{"compound": "amorphous InGaZnO₄ surface at a coverage of 6.9 OH per nm²", "system": "surface O atom (bonded to 2 Zn, and to Zr of the adsorbate; 0.2 Å below the adsorbate-free surface's top heavy atom) beside the adsorbed product of the step O-ZrCl3* + H2O → O-ZrCl2(OH)* + HCl (earlier: ZrCl4 binds at O-H and loses Cl as HCl), 0.86 nm⁻² coverage", "method": "PBEsol ΔSCF on r2SCAN+rVV10 geometries", "remark": "its lab check passed, but had no case like this; one small patch, and a learned potential made the glass; the surface is metastable, as it has a lower form; the product may have lower forms", "core-level O 1s binding energy (from the vacuum level of the adsorbate-free surface, calibrated to one measured line) [eV]": 534.99, "core-level O 1s binding-energy shift (relative to the substrate's own line) [eV]": 0.34}
{"compound": "α-cristobalite SiO2(101) with 4.9 Si-H per nm²", "system": "surface Si atom (bonded to H and 3 O; level with the surface's top heavy atom; one of 4 alike)", "method": "HSE06 ΔSCF on r2SCAN+rVV10 geometries", "remark": "its lab check passed, but had no case like this", "core-level Si 2p3/2 binding energy (from the vacuum level, calibrated to one measured line) [eV]": 108.00, "core-level Si 2p3/2 binding-energy shift (relative to the substrate's own line) [eV]": -0.36}
{"compound": "bare Cu(111)", "system": "O atom (bonded to C; one of 4 alike) of intact adsorbed W(CO)6, coverage 1.14 per nm²", "method": "r2SCAN on r2SCAN+rVV10 geometries", "remark": "at best metastable, as a reacted form is lower; a charge-transfer final state, so the main line may lie higher", "Bader charge of O (with the core hole, counting its charge) [e]": -0.72, "adsorbate's gain of Bader electrons with the core hole (which overstates the charge transfer)": 0.87}
{"compound": "reactant complex of the gas-phase abstraction Ru(EtCp)(dmpd) + CH3 → Ru(CH3C(CH2)CHC(CH2)CH2)(EtCp) + CH4", "system": "doublet; dmpd: 2,4-dimethylpentadienyl", "method": "ωB97X-D3(BJ)", "C-H distance (bond that the reaction breaks) [Å]": 1.10, "C-H Mayer bond order (bond that the reaction breaks)": 0.94, "C-H distance (bond that the reaction forms) [Å]": 3.03, "C-H Mayer bond order (bond that the reaction forms)": 0.00}
{"compound": "amorphous In-Ga-Zn oxide (In:Ga:Zn = 3:1:1)", "system": "H atom (neighbours Ga at 1.74 Å (which has 4 O), In at 1.91 Å (5 O); nearest O at 2.52 and 2.55 Å) at an O vacancy holding one H (charge +1; as H on metal; the missing O was bonded to 2 In and 1 Ga; nearest metals Ga at 1.6 Å, In at 2.2 Å, In at 2.6 Å, In at 3.2 Å and In at 3.6 Å)", "method": "HSE06 on r2SCAN geometries", "remark": "such values missed their lab check, which had only other elements; a learned potential made the glass", "quadrupole coupling C_Q of ²H [MHz]": 0.058, "field-gradient asymmetry η": 0.40}
{"compound": "gas-phase reaction Ca(dmamp)2 → Ca(dmamp) + dmamp", "system": "dmamp: 1-dimethylamino-2-methyl-2-propoxo", "method": "a collision-limit estimate on r2SCAN-D4//PBE0-D3(BJ)", "remark": "not checked against measurements", "log10 of an upper bound on the high-pressure rate constant in s⁻¹ (200 °C)": -25.0, "log10 of an upper bound on the high-pressure rate constant in s⁻¹ (300 °C)": -17.0, "log10 of an upper bound on the high-pressure rate constant in s⁻¹ (400 °C)": -11.3}
{"compound": "the gas-phase dissociative ionization e⁻ + CH2FCN → CH2CN + F⁺ + 2 e⁻", "system": "parent molecule: fluoroacetonitrile", "method": "B2GP-PLYP-D3(BJ)//ωB97X-D3(BJ)", "remark": "this method's mean absolute error is over its lab check's limit", "thermochemical threshold energy at 0 K [eV]": 21.52}
{"compound": "gas-phase reaction GeCl2(NH2Me) → GeCl2 + MeNH2", "method": "a collision-limit estimate on PBE0-D3(BJ)", "remark": "not checked against measurements", "log10 of an upper bound on the high-pressure rate constant in s⁻¹ (200 °C)": 6.2, "log10 of an upper bound on the high-pressure rate constant in s⁻¹ (300 °C)": 8.2, "log10 of an upper bound on the high-pressure rate constant in s⁻¹ (400 °C)": 9.6}
{"compound": "amorphous In-Ga-Zn-O (In:Ga:Zn = 2:2:1)", "system": "O atom (bonded to 1 In, 1 Ga and 2 Zn; 3.92 Å from the defect) at interstitial H (charge +1; as a hydroxyl; nearest metals Ga at 2.3 Å, Zn at 2.6 Å, Ga at 2.9 Å, In at 3.1 Å and Ga at 3.2 Å)", "method": "DFT-r2SCAN", "remark": "such values missed their lab check; a learned potential made the glass; includes a lasting rearrangement of the glass", "quadrupole coupling C_Q of ¹⁷O [MHz]": 2.03, "field-gradient asymmetry η": 0.48}
{"compound": "clean Ru(0001)", "system": "reaction RuO4 → RuO3* + O* at a full inhibitor layer of hexanethiol (bound by HexSH → C6H13S* + ½ H2; 5.7 per nm²), cell footprint 1.57 nm²", "method": "r2SCAN+rVV10", "remark": "not checked against measurements; other bonds change too; the inhibitors move aside, over an unknown barrier", "reaction energy (from the separated reactants to the adsorbed products) [eV]": -3.62}
{"compound": "amorphous In-Ga-Zn-O (In:Ga:Zn = 4:2:3)", "system": "In atom (bonded to 4 O at 1.97 to 2.14 Å), pristine, quenched model 5", "method": "r2SCAN with semicore states", "remark": "such values missed their lab check, which had only other elements; a learned potential made the glass", "quadrupole coupling C_Q of ¹¹⁵In [MHz]": -367}
{"compound": "Si(100)-(2×1), with one OH and one H on each dimer, and every OH on the same side of the row", "system": "O atom (in a molecule with no bond to the surface; bonded to H and C; donating an H bond to O) of intact adsorbed acetic acid, coverage 0.85 per nm²", "method": "r2SCAN ΔSCF on r2SCAN+rVV10 geometries", "remark": "not checked against measurements; at best metastable, as a reacted form is lower", "core-level O 1s binding-energy shift (relative to O bonded to H and C in gaseous AcOH) [eV]": -2.04, "initial-state part of the O 1s shift (relative to O bonded to H and C in gaseous AcOH) [eV]": -0.26, "final-state (screening) part of the O 1s shift (relative to O bonded to H and C in gaseous AcOH) [eV]": -1.78}
{"compound": "thermal (plasma-free) ALD of Mo on Mo(110), MoOCl₃ + HCOOH chemistry", "system": "doses: 10 Pa for 2 s then 100 Pa for 10 s, with 5 s purges", "method": "a mean-field microkinetic model on rev-vdW-DF2 (worse than guessing on published processes)", "remark": "this model missed its lab check; saturation is unsure, as dense layers rebuild the surface; no growth of Mo, with solid C favoured; that may be false, as this functional puts deposition too far uphill", "net Mo growth per cycle (200 °C) [atoms/nm²]": 0.00}
{"compound": "Zr3As2", "space_group": "Pnma", "system": "r2SCAN structure, axes b < c < a", "method": "DFT-r2SCAN", "ballistic conductance per area (across the (001) plane) [×10¹⁵ S/m²]": 0.259, "ballistic conductance per area (across the (100) plane) [×10¹⁵ S/m²]": 0.230, "ballistic conductance per area (across the (010) plane) [×10¹⁵ S/m²]": 0.204, "ballistic conductance per area (across the (110) plane) [×10¹⁵ S/m²]": 0.208, "ballistic conductance per area (across the (101) plane) [×10¹⁵ S/m²]": 0.257, "ballistic conductance per area (across the (011) plane) [×10¹⁵ S/m²]": 0.215}
{"compound": "a-Si₃N₄ slab terminated by NH₂ (4.3 nm⁻²) and NH (4.3 nm⁻²)", "system": "reaction [C2H3O2]* + MoO2(acac)2 → acac* + [C2H3O2]MoO2(acac) (MoO2(acac)2 = bis(acetylacetonato)dioxomolybdenum) at a full inhibitor layer of acetic acid (bound by AcOH + NH2* → C2H3O2* + NH3; 4.3 per nm²), less one molecule per cell,, cell footprint 1.16 nm²", "method": "optB88-vdW//r2SCAN+rVV10", "remark": "not checked against measurements; a higher saddle may lie on the way; a structure isn't fully relaxed; from a constrained structure, not a true saddle; its edge-sharing tetrahedra may be unusually reactive; one patch of a glass that a learned potential made; the slab has a lower form", "transition-state energy (relative to the separated reactants) [eV]": 2.09}
{"compound": "hcp cobalt", "space_group": "P6₃/mmc", "system": "Mg–vacancy pair (Va_Co–Mg_Co), in the energetically most favorable arrangement on its migration route", "method": "RPBE", "local moment on the solute [μB]": -0.1, "change in the total moment from the defect [μB]": -3.6}
{"compound": "a free-standing (011) film of 7 cation layers cut from monoclinic (P21/c) HfO2", "system": "bare", "method": "r2SCAN+rVV10", "remark": "not checked against measurements", "spacing between cation layers 1 and 2 (counted from the face with the higher vacuum level) [Å]": 2.037, "spacing between cation layers 2 and 3 (counted from the face with the higher vacuum level) [Å]": 1.542, "spacing between cation layers 3 and 4 (counted from the face with the higher vacuum level) [Å]": 2.150, "spacing between cation layers 4 and 5 (counted from the face with the higher vacuum level) [Å]": 1.488, "spacing between cation layers 5 and 6 (counted from the face with the higher vacuum level) [Å]": 2.268, "spacing between cation layers 6 and 7 (counted from the face with the higher vacuum level) [Å]": 1.256}
{"compound": "amorphous In-Ga-Zn oxide (In:Ga:Zn = 5:1:3)", "system": "Zn atom (bonded to 4 O; 3.56 Å from the defect) at interstitial H (charge -1; as H on metal; nearest metals In at 1.8 Å, Zn at 1.9 Å, In at 2.7 Å, Zn at 2.8 Å and Zn at 3.6 Å)", "method": "HSE06 on r2SCAN geometries", "remark": "such values missed their lab check; a learned potential made the glass; usually not the lowest form at this charge", "quadrupole coupling C_Q of ⁶⁷Zn [MHz]": -21.3}
{"compound": "atomic F adsorbed on Ge(110), with one H on each top Ge atom", "system": "adsorbate density 0.74 nm^-2", "method": "ωB97M-V//r2SCAN+rVV10", "remark": "not checked against measurements; at best metastable, as a reacted form is lower in r2SCAN+rVV10; a bond of the surface opens", "adsorption energy (negative if bound) [eV]": -2.68, "adsorption energy (against half a free F2 molecule) [eV]": -1.86}
{"compound": "F at the Cu(111)/α-quartz SiO₂(0001) coincidence interface with O-terminated SiO₂", "system": "Γ = 1/0.66 atoms/nm², 4:1 interface supercell, twisted by 0°, SiO₂ lattice strained 2.8% and 2.8%", "method": "DFT-r2SCAN", "remark": "not checked against measurements; an idealized interface, with no sites tried inside the SiO2; the fracture surfaces are metastable; the conductor would break within itself first; the bare oxygen-rich face may have a lower form", "free-surface segregation energy from a substitutional site in bulk Cu (negative if bound) (solute on the Cu fracture surface) [eV]": -3.03}
{"compound": "InCl₃ on θ = 0.25 ML O (fcc hollows, 2×2) on Ir(111)", "system": "not dissociated, surface concentration 0.98E14 cm-2", "method": "rev-vdW-DF2", "remark": "partly dissociated, with a bond stretched by over 18%", "shortest bond from adsorbate In to surface Ir [Å]": 2.69}
{"compound": "the gas-phase oxidative addition Co(CH2CHCH2)(CO)2 + NH3 → CoH(CH2CHCH2)(NH2)(CO)2", "method": "PW6B95-D3(BJ)//ωB97X-D3(BJ)", "remark": "the same calculation in ωB97M-V missed its lab check on activation energies", "activation enthalpy at 298 K (from separated reactants, singlet path) [kJ/mol]": 155.8}
{"compound": "HfCl₄ on unpassivated IrO₂(110)", "system": "not dissociated, surface concentration 0.83E14 cm-2", "method": "rev-vdW-DF2", "remark": "partly dissociated, with a bond stretched by over 18%; the thin slab distorts; at best metastable, as a reacted form is lower in r2SCAN+rVV10", "shortest bond from adsorbate Hf to surface O [Å]": 2.10}
{"compound": "monoclinic zirconium dioxide", "system": "O–Si defect pair (Oᵢ–Si_Zr), defect charge -2, O site with CN = 3, host d(O–Zr) = 2.05–2.16 Å", "method": "DFT-r2SCAN", "Bader charge of O (one atom 5.5 Å from the defect's centre) [e]": -1.31}
{"compound": "clean Rh(111)", "system": "Si atom (in SiH; bonded to H, and to 3 Rh of the surface) of reacted SiH3 (split into SiH (on Rh) and 2 × H (on Rh)), 1.01 nm⁻² coverage", "method": "RPBE ΔSCF on r2SCAN+rVV10 geometries", "remark": "not checked against measurements; other products may be lower", "core-level Si 2p3/2 binding-energy shift (relative to Si bonded to 4 H in gaseous SiH4, after adding the adsorbate-free surface's work function) [eV]": -3.00}
{"compound": "amorphous In-Ga-Zn-O (In:Ga:Zn = 2:1:1)", "system": "O atom (bonded to 1 In and 2 Ga; 2.74 Å from the defect) at interstitial H (charge -1; as a hydroxyl; nearest metals In at 2.6 Å, In at 2.6 Å, Ga at 2.6 Å, In at 3.0 Å and In at 3.1 Å)", "method": "DFT-r2SCAN", "remark": "such values missed their lab check; a learned potential made the glass; it may ionize in a larger cell; metals trap two of the electrons, and in HSE06 such forms are almost never as stable as charge +1; includes a lasting rearrangement of the glass", "quadrupole coupling C_Q of ¹⁷O [MHz]": 5.06, "field-gradient asymmetry η": 0.57}
{"compound": "SnO₂(110) (rutile, initially clean) following 1:2 O-to-Cl exchange of 3.1 O/nm²", "system": "simulation cell with a 1.29 nm² cross-section parallel to the surface", "method": "HSE06//r2SCAN+rVV10", "remark": "sensitive to the slab's thickness", "highest occupied level of the slab's upper half (relative to vacuum) [eV]": -8.57, "lowest unoccupied level of the slab's upper half (relative to vacuum) [eV]": -5.77}
{"compound": "V_O–2H complex near the interface of a-HfO₂ on a-In₂O₃", "system": "in the amorphous HfO₂, 1.0 Å away from interface 1", "method": "DFT-r2SCAN", "remark": "one site in one model; one charge is only metastable; the passivant doesn't stay bonded at the defect; the same calculation in HSE06 missed its lab check", "transition level above valence band of amorphous In2O3 (+4/+2) [eV]": 1.64}
{"compound": "Ta4N3", "space_group": "I4/mmm", "system": "W migration by the interstitial mechanism, an ordered alloy", "method": "optB86b-vdW on r2SCAN geometries", "remark": "not checked against measurements", "migration barrier (within the (001) plane) [eV]": 2.49, "migration barrier (in all three dimensions) [eV]": 2.85, "solution energy at the highest saddle (against bulk W) [eV]": 11.30}
{"compound": "out-diffusion of nitrogen at the Al-terminated (001) surface of θ-CuAl₂", "system": "adsorbed nitrogen at 5.5 atoms per nm² (4 per cell), only the most loosely bound atom below the surface, moving from its most favorable site between 2.15 and 4.3 Å deep to the most favorable one at most 2.15 Å deep", "method": "rev-vdW-DF2 + harmonic transition-state theory", "remark": "not checked against measurements", "log10 of the rate constant in s⁻¹ (200 °C)": 2.0, "log10 of the rate constant in s⁻¹ (300 °C)": 3.9, "log10 of the rate constant in s⁻¹ (400 °C)": 5.3}
{"compound": "amorphous In-Ga-Zn-O (In:Ga:Zn = 1:1:2)", "system": "O atom (bonded to 2 In, 1 Ga and 2 Zn at 2.05 to 2.32 Å), pristine, quenched model 6", "method": "LAK on r2SCAN geometries", "remark": "such values missed their lab check; a learned potential made the glass", "quadrupole coupling C_Q of ¹⁷O [MHz]": 2.52}
{"compound": "stack of SiO2 on GaN(1-100)", "system": "interface-2", "method": "TASK", "remark": "one small model of the interface; the same calculation in HSE06 missed its lab check", "valence band offset (VBM of GaN less that of amorphous SiO2) [eV]": 1.08, "conduction band offset (CBM of amorphous SiO2 less that of GaN) [eV]": 4.31}